First-principles data

compound & space group & case & functional & result \\
\hline
monoclinic TiSn2PtSe8 & P2/m, No. 10 & neutral selenium vacancy (next to 2 Sn and 1 Ti), 24-atom simulation cell, with respect to the elemental phases & r²SCAN+rVV10 & E_f 1.25 eV \\
monoclinic ordered Cd0.6Zn0.4S & Cm, No. 8 & - & GGA-PBEsol & cell volume per atom 22.4 Å³/atom \\
tetragonal Ta4Cr & I4/m, No. 87 & (100) face, 7.2 Å thin film & r²SCAN & surface energy per unit area 3.11 J/m² \\
rhombohedral CaMg3Bi3 & R-3, No. 148 & neutral oxygen interstitial, 28-atom supercell & r²SCAN & D(E) averaged from about 0.4 eV below to about 0.4 eV above E_F 0.293 states/eV per atom \\